Simulation summary

Compound	Space group	Case	Functional	Remark	Force constant k of the P–As stretch (4 nearest As atoms) [eV/Å²]
cubic boron arsenide	No. 216	phosphorus on the boron site (PB), uncharged	HSE06	rough, as its electronic state depends on the k-points; the force constants are rough	6.7